compound	space group	system	method	remark	result
Pb2GeBr6	P-31m, No. 162	-	LDA	-	calculated largest energy gap near the Fermi level 1.967 eV; calculated ε(lowest unoccupied) − ε(highest occupied) 1.967 eV
NiAs-type titanium monoselenide	P6_3/mmc, No. 194	Zr substituting for Ti (Zr_Ti), 1 in 18	HSE06	-	DOS within ~0.4 eV of EF 0.406 states/eV per atom
lanthanum cobalt copper carbide (La2CoCuC)	P4/mmm, No. 123	neutral native Co interstitial (Co_i), 30-atom cell	HSE06	-	DOS within ~0.4 eV of EF 0.392 states/eV per atom
ordered VPtS1.5Se2.5	P1, No. 1	-	B1WC	-	calculated largest energy gap near the Fermi level 0.740 eV; calculated ε(lowest unoccupied) − ε(highest occupied) 0.740 eV; largest single-site spin moment (m_max) 1.240 Bohr magnetons
BaSiP2O8	C2/m, No. 12	Ga substituting for Si (Ga_Si), 1 in 4	PBEsol	-	calculated largest energy gap near the Fermi level 5.437 eV; calculated ε(lowest unoccupied) − ε(highest occupied) 0.000 eV
gold tin phosphide (AuSn5P4)	I4/mmm, No. 139	-	HSE06	doubtful: it includes the strain energy of another functional's geometry	E_f 0.03 eV per atom
NbVFe2 intermetallic	P4/mmm, No. 123	-	PBEsol+DMFT	-	highest long-lived on-site d-electron moment in the paramagnetic (PM) phase 0.317 Bohr magnetons; largest equal-time local magnetic moment of any d shell 1.815 Bohr magnetons; quasiparticle mass enhancement 1/Z 1.437
barium lanthanum aluminum germanide (BaLaAl2Ge2)	P-3m1, No. 164	Ni substituting for Al (Ni_Al), 1 in 8	PET-OMat-S (machine-learned potential)	-	energy of substitution -0.26 eV
Ba2ZnBi2 intermetallic	C2/c, No. 15	Sn substituting for Bi (Sn_Bi), 1 in 12	r²SCAN+SOC	doubtful	energy of substitution 0.61 eV
Fe9AlGa2 intermetallic	P-3m1, No. 164	-	LDA	doubtful: it includes the strain energy of another functional's geometry	ΔE_mix vs. Pm-3m Fe3Ga and Pm-3m Fe3Al 1.074 meV/atom
BZrN2Cl (100)	I-4m2, No. 119	3.9 Å film	r2SCAN	-	average nearest-neighbour interatomic distance 1.646 Å; shortest nearest-neighbor distance 1.307 Å
Hf3Pd2NiGaAl2	-	(010) surface slab, about 12 Å thick ({10-10} on the underlying hexagonal axes)	PBEsol	-	cell length a 3.425 Å; b lattice parameter 7.068 Å; average nearest-neighbour interatomic distance 2.588 Å; out-of-plane distance between the outermost atoms 10.51 Å